formula	symmetry	case	functional	remark	substitutional energy [eV]
Pt7Si2Zn	I4/mmm	nickel substituting for platinum (11-fold site), 1 in 21	DFT (r2SCAN)	-	0.43
AgAl3Ti2	C2/m	copper substituting for silver, 1 in 6	PET-OMat-S (machine-learned potential)	-	-0.26
Ag2Cu	P-3m1	nickel substituting for silver (site 2 of 3), 1 in 24	MACE-MPA-0 (machine-learned potential)	-	0.68
1T-HfTe2	P-3m1	bromine substituting for tellurium, 1 in 18	PET-MAD-S 1.6 (machine-learned potential)	doubtful: it includes the strain energy of another functional's geometry	-0.88
Y2Ga2Se	R-3m	Te substituting for Se, 1 in 7	DFT (r2SCAN)	-	1.01
W2FeB2	P4/mbm	Al substituting for B, 1 in 12	PET-OMat-S (machine-learned potential)	-	2.78
SC16 AsGa	-	cadmium substituting for gallium, 1 in 16	DFT (r2SCAN)	-	0.75
Ir3Pt	P4/mmm	nickel substituting for platinum, 1 in 8	DFT (PBEsol)	-	-0.01